Computed values

- SiH₃CH₃ on (110)-oriented tetragonal MoSi₂ with a mixed Mo/Si terminating layer: RPBE//rev-vdW-DF2 (remark: the same calculation in rev-vdW-DF2 missed its lab check on binding energies) free energy of adsorption with harmonic vibrational contributions at 200 °C and 10 Pa 0.59 eV, free energy of adsorption with harmonic vibrational contributions at 300 °C and 10 Pa 0.83 eV, free energy of adsorption with harmonic vibrational contributions at 400 °C and 10 Pa 1.06 eV
- hydroxylated α-Al2O3(0001), with 15.3 bridging OH per nm², band of the antisymmetric C-H stretch of CH3 bonded to C (mixed with the antisymmetric C-H stretch of CH2 bonded to C and Zn; 2 modes per cell) at the reacting site after the step O-SiMe3* + ZnEt2 → O-ZnEt* + SiMe3Et (earlier: SiMe3(NMe2) binds at O-H and loses NMe2 as HNMe2), 1.4 nm² cell: DFT (PBEsol) (remark: not checked against measurements; another conformer than in r2SCAN+rVV10; the product may have lower forms; rough, from few k-points) in-plane infrared intensity Ix + Iy per cell 9.4 km/mol